| Formula | Space group | Case | Theory | Remark | Result |
|---|---|---|---|---|---|
| bilayer α-In2Se3 (tetrahedral sides facing away from each other) sliding from AbBcA BaCcB to AbBcA CbAaC stacking | - | under +1% biaxial strain, stacking listed bottom to top, anions in uppercase | rev-vdW-DF2 | not checked against measurements; sensitive to the choice of valence shells; a change to the β form may be easier than sliding | potential energy barrier for sliding one layer over the other 25.52 meV per unit cell; interlayer sliding barrier per unit area 1.755 meV/Å^2 |
| CH3CHNC(CH3)NC(CH2)CH3_ad → CH3C(CH2)NC(CH3)NCCH3_ad + H_ad on δ-Ni2Si (100) (Ni-terminated, axes b < a < c) | - | - | harmonic transition-state theory on optB88-vdW//rev-vdW-DF2 | the same calculation in rev-vdW-DF2 missed its lab check on barriers | base-10 logarithm of the forward reaction rate constant in s⁻¹ at 200 °C 3.0; base-10 logarithm of the forward reaction rate constant in s⁻¹ at 300 °C 4.9; base-10 logarithm of the forward reaction rate constant in s⁻¹ at 400 °C 6.2; log₁₀(k_−1/s⁻¹), reverse step, per site with θ = 1 for each reacting adsorbate, T = 300 °C 8.5; log10 of the reaction probability per gas-surface collision at 300 °C 0.0 |
| β-gallium oxide | - | Cu dopant on a Ga site, Wyckoff letter i, multiplicity 4, bonded to 6 O, mean bond length 2.00 Å | r2SCAN with HSE06 band edges | this method missed its lab check on levels | ZPL for capture of a valence-band hole (initial charge state -1) 2.65 eV; lattice reorganization energy λ (h⁺ capture, initial q = -1) 0.83 eV; avg. phonon energy (h⁺ capture at q = -1) 56 meV; S (Huang–Rhys, lower bound) for h⁺ capture at q = -1 14.7; classical barrier height Eb for nonradiative h⁺ capture at q = -1 1.01 eV; free-to-bound emission linewidth at room temperature (hole capture in charge state -1) 0.57 eV |
| Al(CH3CH(CH2)CH3)Cl adspecies on (110)-oriented RhAl ending in a mixed Al/Rh layer | - | - | r2SCAN+rVV10//rev-vdW-DF2 | the same calculation in rev-vdW-DF2 missed its lab check | reaction energy to form it from solid aluminum and gaseous CH4, HCl and H2 -0.23 eV |
| tetragonal rutile tin dioxide | - | In dopant on a Sn site complexed with a H interstitial, lowest-energy configuration for each charge state | DD-r2SCAN | not checked against measurements | minimum principal component of the elastic dipole tensor for q = 0 (positive = expansive) 5.2 eV; second-largest principal component of the elastic dipole tensor for charge state 0 (positive if the defect expands the lattice) 8.5 eV; largest principal value of the elastic dipole tensor in charge state 0 (positive for lattice expansion) 11.6 eV |
| InGaZnO4 | P2/m | Zn on Ga's site next to Zn on Ga's site, Ga and Zn ordered in rows, charge -1, spin 1/2, about Cs symmetry, nucleus: Zn with 4 O at 1.96 to 2.00 Å, 2.0 Å from the atom with the most spin | r2SCAN on HSE06 geometries | - | eQV_zz/h (⁶⁷Zn) 10.1 MHz; ∫(ρ↑ − ρ↓) dV over the atom's Voronoi cell 0.011 electrons |
| antipolar orthorhombic Pbca HfO2 with an erbium cation fraction of 6.25% and a compensating oxygen-vacancy concentration of 1.56% of O sites | - | fully relaxed, single Hf30Er2O63 SQS | r2SCAN+rVV10 | - | cell volume divided by the number of cation sites 33.28 Å3 |
| Si(001)-(2×1)-H surface with the in-plane lattice strained +1.5% from its unstrained value | - | neutral C atom on Si's site, 2.44 nm² slab cell | RPBE//r2SCAN+rVV10 | r2SCAN+rVV10 missed its lab check | energy change on moving the atom from the ninth layer to the top layer -1.04 eV; energy of the atom in the second layer relative to the ninth layer -0.46 eV; energy of the atom in the third layer between the dimer rows relative to the ninth layer 0.44 eV; third-layer segregation energy under a dimer row, referenced to the ninth layer, negative if favourable -0.60 eV; energy of the atom in the fourth layer between the dimer rows relative to the ninth layer 0.28 eV; layer-9-to-layer-4 segregation energy, beneath-dimer-row position, negative values favour segregation -0.42 eV |
| bare RuAl (110) substrate | - | surface Al atom (bonded to 6 Ru and 2 Al, and to O of the adsorbate; 0.1 Å above the adsorbate-free surface's top heavy atom) beside intact adsorbed acetylacetone (enol), surface concentration Γ = 1.00 nm⁻² | PBEsol ΔSCF on r2SCAN+rVV10 geometries | its lab check passed, but had no case like this | Al 2p3/2 chemical shift referenced to the substrate's own Al 2p3/2 line 0.71 eV |
| HfSiO4 | I41/amd | N on O's site next to interstitial H, charge -1, spin 1/2, about C1 symmetry | PBEsol on HSE06 geometries | this charge is never the stable one; not a gapped ground state in this method | sum of H atomic spin populations 0.01 electrons; sum of Hf atomic spin populations 0.70 electrons; sum of N atomic spin populations 0.00 electrons; sum of O atomic spin populations 0.24 electrons; sum of Si atomic spin populations 0.04 electrons |
| amorphous In-Ga-O with In:Ga = 1:5 | - | Ga atom (bonded to 4 O at 1.84 to 1.94 Å), defect-free quenched configuration #2 | DFT (r2SCAN) | such values missed their lab check; a learned potential made the glass | ⁷¹Ga NMR quadrupolar coupling parameter C_Q 12.6 MHz; EFG asymmetry parameter η 0.85 |
| isolated system of one neutral sulfur atom and one neutral molybdenum atom | - | lowest state found, impact parameter b = 0, vs. Ecm | scalar-relativistic PBE0 | not checked against measurements | closest-approach distance at 1 eV 1.669 angstrom; closest-approach distance at 3 eV 1.608 angstrom; closest-approach distance at 10 eV 1.469 angstrom; closest-approach distance at 30 eV 1.278 angstrom; closest-approach distance at 100 eV 1.020 angstrom; closest-approach distance at 300 eV 0.784 angstrom |